Simulation summary

At the PBE level, CsPbBr2Cl in #123 (remark: doubtful: the cell and its end members may not have kept one structure) shows an enthalpy of mixing ΔH_mix from the Pm-3m end members CsPbBr3 and CsPbCl3 of 1.217 meV per atom.
According to PBE+D3(BJ), Cs2Pb2Br3Cl3 in Fmmm (remark: doubtful: it includes the strain energy of another functional's geometry) has an enthalpy of mixing ΔH_mix from the Pm-3m end members CsPbBr3 and CsPbCl3 of 2.687 meV per atom.